Calculated properties

[PBE0-D3(BJ)/SMD//B3LYP-D4] Ge-Si bond breaking by HF(aq) in SiGe modeled as a Ge(GeH3)(SiH3)(OH)-SiH3 cluster, 3 further explicit waters, etchant at 1 mol/L, direct path with no adduct (remark: this method missed its lab check): free energy of the pre-reaction complex with respect to the isolated reactants at 25 °C = 12.8 kJ mol⁻¹, free energy of activation for Ge–F bond formation with Ge–Si bond cleavage and 2 hydrogen transfers at 25 °C, measured from the isolated reactants = 152.6 kJ mol⁻¹, G_rel of the product complex (25 °C, reference: infinitely separated reactants) = 8.5 kJ mol⁻¹
[DFT (PBEsol)] (Zn, Hf)-codoped w-AlN with Zn on 4.17% and Hf on 4.17% of cation sites, stress-free, one quasi-random Al44Zn2Hf2N48 cell, single domain (remark: not checked against measurements): C11 = 357 GPa, C12 = 137 GPa, C13 = 113 GPa, C33 = 325 GPa, C44 = 104 GPa